Calculated properties

When La₂Ir₃PtSi₄ [P4̄m2, tetragonal] is calculated with r2SCAN, the density of states at the Fermi level is 0.48 per eV per atom.